[DFT (PBE)] NaBaHg2Sn2 in P-6m2: net magnetization = 0.00 μ_B/atom
[r2SCAN+rVV10] cesium palladium hydride (CsPdH4) in P4/mmm: net magnetization = 0.00 μ_B/atom
[r2SCAN meta-GGA] hafnium niobium hydride (HfNb2H4) in I41/a: net magnetization = 0.00 μ_B/atom
[r2SCAN meta-GGA] cesium sodium tantalum oxide (Cs3Na2TaO5) in Cc: net magnetization = 0.00 μ_B/atom
[r2SCAN meta-GGA] NaTl2ScI6 in Fm-3m: net magnetization = 0.00 μ_B/atom
[r2SCAN meta-GGA] ZrVSb in I4/mmm: net magnetization = 0.00 μ_B/atom
[r2SCAN+rVV10] potassium dichloroargentate (KAgCl2) in Pmn21: net magnetization = 0.00 μ_B/atom
[r2SCAN meta-GGA] ScRhGeH in P4/nmm: net magnetization = 0.00 μ_B/atom